We ran PBEsol on an added Ar atom in cubic cobalt disilicide (CoSi2) in Fm-3m (kick-out configuration on an Co site) (remark: not checked against measurements; may not be converged with the cell's size; probably only metastable against splitting into two defects) and found that its formation energy relative to that of Ar's most stable site (extreme Co-rich limit, where a native defect costs no energy) is 0.13 eV, its formation energy relative to that of Ar's most stable site (extreme Si-rich limit, where a native defect costs no energy) is 0.99 eV and its formation energy relative to that of Ar's most stable site (chemical potentials midway between their two extremes) is 0.56 eV.